DFT results

formula & symmetry & method & result \\
\hline
CaGa$_2$Ge & Pnma & r²SCAN & real permittivity ε′ at 633 nm 0.13; imaginary permittivity ε″ at 633 nm 32 \\
Hf2TiNi4Ge4 & Immm & r²SCAN & Ge 4s PDOS per atom integrated over occupied states 1.4; germanium 4s band centre (filled states only, Fermi level at zero) -9.77 eV; Ge 4p PDOS per atom integrated over occupied states 3.2; germanium 4p band centre (filled states only, Fermi level at zero) -3.98 eV \\
CrCo$_6$Ga$_5$ & Cmmm & r²SCAN & Fermi-level density of states 0.41 per eV per atom \\
Zr$_3$RhIr$_2$Zn$_3$ & P-62m & r²SCAN & elastic shear modulus 48.7 GPa; tensile modulus 133 GPa; negative ratio of transverse to axial strain 0.36; crystal density 10.6 g/cm^3; incompressibility K 156 GPa; Ranganathan–Ostoja-Starzewski anisotropy index 0.70 \\
Ti$_3$ZnO & Cmcm & r²SCAN & average Bader charge of Ti 1.04 e; average Bader charge of Zn -1.61 e; average Bader charge of O -1.51 e \\
La$_3$BiCu$_2$O$_8$ & P4mm & HSE06 & computed bandgap 1.55 eV \\
Ba2PdGa3 & Fmmm & r²SCAN & plasma energy ħω_p 3.55 eV; RMS Fermi velocity 4.77 ×10⁵ m/s; ρ$_0$ × λ 21.4 ×10⁻¹⁶ Ω m²; lowest free-carrier plasma energy 1.69 eV; largest intraband plasma frequency 4.26 eV; product of bulk resistivity and mean free path (ρ$_{0λ}$) along the optimal axis 16.2 ×10⁻¹⁶ Ω m² \\
Ba$_2$CuZnMn$_2$F$_{14}$ & C2/c & r²SCAN+U & hole mass along the b-axis 6.4 m0 \\
KNaHgSe$_2$ & P2/c & r²SCAN + SOC & spin-orbit-induced spin splitting in the valence band 0.00 meV; VB spin-splitting coefficient α 0.00 eV Å; conduction-electron spin splitting 0.00 meV; spin-splitting coefficient α for conduction electrons 0.00 eV Å \\
Cs3K2YF9 & P-3m1 & r²SCAN & potassium electric field gradient (V$_{zz}$) -0.77 ×10²¹ V/m²; EFG asymmetry parameter η at the K site 0.00; absolute value of eQV_zz/h at the potassium nucleus 1.12 MHz; highest pure quadrupole resonance frequency of potassium 0.561 MHz; yttrium electric field gradient (V$_{zz}$) -0.91 ×10²¹ V/m²; EFG asymmetry parameter η at the Y site 0.00 \\
Hf$_2$PdSi$_2$ & Immm & r²SCAN & plasma energy ħω_p 4.59 eV; RMS Fermi velocity 5.33 ×10⁵ m/s; ρ$_0$ × λ 12.9 ×10⁻¹⁶ Ω m²; lowest free-carrier plasma energy 3.84 eV; largest intraband plasma frequency 5.05 eV; product of bulk resistivity and mean free path (ρ$_{0λ}$) along the optimal axis 10.7 ×10⁻¹⁶ Ω m² \\
Mg6GaSi & Amm2 & r²SCAN & small-sphere absorption in water over the 400–700 nm range 8.4 μm²/μm³; small-sphere absorption in water over the 700–1350 nm range 3.2 μm²/μm³ \\